Calculated properties

| Formula | Case | Theory | Result |
|---|---|---|---|
| second intermediate in the aqueous cleavage of the Si-N bond of SiH2(NH2)-NHSiH3 (a cluster model of hydrogen-rich nitride or polysilazane) by water (helped by H3PO4) | 3 further explicit waters, etchant at 1 mol/L, associative path; at this point: adduct | B3LYP-D4/C-PCM | r(Si–N_leaving) 2.004 Å; Si–O bond distance (new bond) 1.666 Å; angle between the newly formed bond and the leaving-group bond 89 deg |
| first transition state in the aqueous cleavage of the Si-N bond of Si(NH2)2(OH)-NHSiH3 (a cluster model of silicon nitride) by HF with acetic acid | 3 further explicit waters, etchant at 1 mol/L, its parts already together, associative path; at this point: Si-F forms | B3LYP-D4/C-PCM | r(Si–N_leaving) 1.706 Å; absolute value of the imaginary frequency 128 cm^-1; Si-F distance (forming bond) 2.419 Å; ∠(forming bond, bond to LG) 79 deg |
| the first transition state in the aqueous cleavage of the Si-N bond of Si(NH2)2F-N(SiH3)2 (a cluster model of silicon nitride) by OH⁻ | 3 further explicit waters, etchant at 1 mol/L, associative path; at this point: Si-O forms and H transfer | B3LYP-D4/C-PCM | r(Si–N_leaving) 1.741 Å; absolute value of the imaginary frequency 90 cm^-1; Si-O distance (forming bond) 2.450 Å; ∠(forming bond, bond to LG) 84 deg |
| fifth intermediate in the aqueous cleavage of the Si-N bond of Si(NH2)3-NH2 (a cluster model of silicon nitride) by water (helped by acetic acid) | 3 further explicit waters, etchant at 1 mol/L, associative path; at this point: adduct | B3LYP-D4/C-PCM | r(Si–N_leaving) 1.944 Å; Si–O bond distance (new bond) 1.671 Å; angle between the newly formed bond and the leaving-group bond 92 deg |
| intermediate in the aqueous cleavage of the Si-N bond of Si(OH)3-NHSiH3 (a cluster model of silicon nitride) by F⁻ | no further explicit waters, etchant at 1 mol/L, associative path; at this point: adduct | B3LYP-D4/C-PCM | r(Si–N_leaving) 1.741 Å; Si–F bond distance (new bond) 1.806 Å; angle between the newly formed bond and the leaving-group bond 87 deg |
| the first intermediate in the aqueous cleavage of the Si-N bond of Si(OH)3-NHBH2 (a cluster model of SiBN) by HF with H3O⁺ | 3 further explicit waters, etchant at 1 mol/L, its parts already together, associative path; at this point: adduct | B3LYP-D4/C-PCM | r(Si–N_leaving) 1.749 Å; Si–F bond distance (new bond) 1.685 Å; angle between the newly formed bond and the leaving-group bond 96 deg |
| third transition state for Si–N bond cleavage by aqueous H3PO4 in the silicon nitride cluster model Si(NH2)(OH)2-NHSiH3 | 3 further explicit waters, etchant at 1 mol/L, associative path; at this point: Si-N breaks | B3LYP-D4/C-PCM | r(Si–N_leaving) 2.649 Å; absolute value of the imaginary frequency 94 cm^-1 |
| first transition state in the aqueous cleavage of the Si-N bond of Si(OH)3-NHSiH3 (a cluster model of silicon nitride) by F⁻ | 3 further explicit waters, etchant at 1 mol/L, associative path; at this point: Si-F forms | B3LYP-D4/C-PCM | r(Si–N_leaving) 1.733 Å; absolute value of the imaginary frequency 126 cm^-1; Si-F distance (forming bond) 2.166 Å; ∠(forming bond, bond to LG) 80 deg |
| the gas-phase protolysis SiCl(CH3)3 + N2H4 → SiCl(CH3)2(NHNH2) + CH4 | - | ωB97X-D3(BJ) | interatomic distance R(Si-N) of the newly created bond in the first product 1.71 Å; Si-N Mayer BO (bond formed, product 1) 1.27; Hirshfeld charge q(Si) in the first product 0.41 e; length of the new hydrogen–carbon bond in the second reaction product 1.10 Å; H-C Mayer BO (bond formed, product 2) 1.00 |
| product complex of the gas-phase reaction Si(CH3)2(N(CH3)2)2 + Si(NH2)(OSiH3)3 → Si(CH3)2(N(CH3)2)(NHSi(OSiH3)3) + HN(CH3)2 | singlet; second reactant: a molecular model of an amino group on oxide; surface modeled: silicon oxynitride | ωB97X-D3(BJ) | Si-N bond length (bond that breaks during the reaction) 4.23 Å; MBO(Si–N) for the bond broken during the reaction 0.00; H-N bond length (bond that breaks during the reaction) 3.57 Å; MBO(H–N) for the bond broken during the reaction 0.00; r_Si–N (bond formed during the reaction) 1.72 Å; silicon-nitrogen bond order from Mayer analysis for the bond that the reaction forms 1.10 |
| third transition state in the aqueous cleavage of the Si-N bond of Si(NH2)(OH)2-NH2 (a cluster model of silicon nitride) by acid hydrolysis with H3O⁺ | 3 further explicit waters, etchant at 1 mol/L, associative path; at this point: 2 H transfers | B3LYP-D4/C-PCM | r(Si–N_leaving) 2.001 Å; absolute value of the imaginary frequency 454 cm^-1 |
| fourth intermediate in the aqueous cleavage of the Si-N bond of Si(NH2)3-NHSi(CH3)3 (a cluster model of SiCN) by HF with H3O⁺ | 3 further explicit waters, etchant at 1 mol/L, its parts already together, associative path; at this point: adduct | B3LYP-D4/C-PCM | r(Si–N_leaving) 1.943 Å |